Crystal, Space group, Case, Theory, Remark, Result
Sn2GeSiO8, P2/m, -, MACE-MPA-0 (machine-learned potential), -, min. optical phonon freq. at Γ (imag. as negative) 125.9 1/cm
α-arsenic, -, uniaxially strained by +1.2% along [1-100], SevenNet-l3i5+D3(BJ) (machine-learned potential), -, min. optical phonon freq. at Γ (imag. as negative) 162.6 1/cm
Al4PAs2Sb, P3m1, -, DFT (r2SCAN), -, min. optical phonon freq. at Γ (imag. as negative) 48.68 1/cm
Sc2InGaO6, R3, uniaxially strained by +3% along [1-100], r²SCAN+D3(BJ), -, min. optical phonon freq. at Γ (imag. as negative) 152.3 1/cm; average ε∞ 4.340; directionally averaged long-wavelength refractive index 2.083
Li2O, Fm-3m, -, WC, -, min. optical phonon freq. at Γ (imag. as negative) 444.7 1/cm
LiNbO2 (lithium niobite), P63/mmc, (0001)-plane biaxial strain: +3%, MACE-MPA-0 (machine-learned potential), -, min. optical phonon freq. at Γ (imag. as negative) 57.34 1/cm
LiAsO2 (lithium metaarsenite), P3m1, -, PBE+D3(BJ), -, min. optical phonon freq. at Γ (imag. as negative) 159.7 1/cm
Mg4ZnSe5, C2/m, -, DFT (PBE), -, min. optical phonon freq. at Γ (imag. as negative) 66.68 1/cm
La2FeAlO6, P4/mmm, -, PET-OMat-S (machine-learned potential), -, min. optical phonon freq. at Γ (imag. as negative) 73.92 1/cm
MgSnO3 (magnesium metastannate), R3c, uniaxially strained by -2% along [0001], DFT (PBE), doubtful, min. optical phonon freq. at Γ (imag. as negative) 181.1 1/cm
Cd2AsBr, -, 2D sheet, PET-OMat-S (machine-learned potential), -, min. optical phonon freq. at Γ (imag. as negative) 33.14 1/cm
ordered Mg0.5Zn0.5O, Pmn21, "biaxially strained by +1.6% in the (001) plane, cell otherwise fixed", DFT (PBE), -, min. optical phonon freq. at Γ (imag. as negative) 113.8 1/cm; average ε∞ 3.781; directionally averaged long-wavelength refractive index 1.944
PbSnSSe, P4/mmm, "+2% uniaxial strain along [110], other dimensions held", DFT (PBE), -, min. optical phonon freq. at Γ (imag. as negative) -108.7 1/cm
In3PSb2, I-4m2, -, PET-MAD-S 1.6 (machine-learned potential), -, min. optical phonon freq. at Γ (imag. as negative) 42.77 1/cm
NbP, P-6m2, -, optB88-vdW, -, min. optical phonon freq. at Γ (imag. as negative) 316.9 1/cm
ordered Mg0.75Zn0.25O, Pm-3m, under 20 GPa, DFT (PBEsol), -, min. optical phonon freq. at Γ (imag. as negative) 196.7 1/cm; average ε∞ 3.543
SiO2, P6422, -1.6% biaxial strain in the (0001) plane, DFT (PBEsol), -, min. optical phonon freq. at Γ (imag. as negative) -85.41 1/cm
zinc-blende cadmium selenide, -, (001)-plane biaxial strain: +1%, DFT (PBE), -, min. optical phonon freq. at Γ (imag. as negative) 154.7 1/cm
Mg4PBr5, P-62m, -, DFT (r2SCAN), -, min. optical phonon freq. at Γ (imag. as negative) 47.08 1/cm
InGaPSb, Pmm2, (010)-plane biaxial strain: -0.8%, DFT (PBEsol), -, min. optical phonon freq. at Γ (imag. as negative) 44.77 1/cm
InGaAlP3, Cm, uniaxially strained by -4.5% along [010], DFT (PBE), -, min. optical phonon freq. at Γ (imag. as negative) 78.11 1/cm
ZnHgSeTe, P3m1, at the lattice parameters of CdHgSeTe, MACE-MPA-0 (machine-learned potential), -, min. optical phonon freq. at Γ (imag. as negative) 31.51 1/cm
CoAl3, P4/mmm, "uniaxial ε_[100] = +2.4%, ε⊥ = 0", DFT (PBE), -, min. optical phonon freq. at Γ (imag. as negative) 78.79 1/cm
wurtzite aluminum arsenide, -, -, GFN1-xTB (tight binding), -, min. optical phonon freq. at Γ (imag. as negative) 38.34 1/cm
Sb3As, R-3m, -, DFT (LDA), -, min. optical phonon freq. at Γ (imag. as negative) 46.86 1/cm
WMoS2Se2, -, "2D sheet, +3.2% uniaxial strain along the shortest lattice vector, other dimensions fixed", DFT (PBE), -, min. optical phonon freq. at Γ (imag. as negative) 111.7 1/cm
In3GaSe2S2, R3m, -, MACE-MPA-0+D3(BJ) (machine-learned potential), -, min. optical phonon freq. at Γ (imag. as negative) 20.66 1/cm
anatase titanium dioxide, I41/amd, "biaxially strained by +2% in the (001) plane, cell otherwise fixed", Buckingham (force field), -, min. optical phonon freq. at Γ (imag. as negative) 225.9 1/cm
CuAu-type In0.5Ga0.5As, -, (001)-plane biaxial strain: +1.6%, DFT (LDA), -, min. optical phonon freq. at Γ (imag. as negative) 59.40 1/cm
Sb2TaReO8, I-4, -, SevenNet-l3i5 (machine-learned potential), -, min. optical phonon freq. at Γ (imag. as negative) -101.0 1/cm
NaYbTe2, R-3m, -, DFT (PBE), -, min. optical phonon freq. at Γ (imag. as negative) 89.95 1/cm; average ε∞ 7.335; directionally averaged long-wavelength refractive index 2.708; extraordinary minus ordinary refractive index -0.432
In3GaAl2Sb6, P-4m2, (001)-plane biaxial strain: +2%, MACE-MPA-0 (machine-learned potential), -, min. optical phonon freq. at Γ (imag. as negative) 35.38 1/cm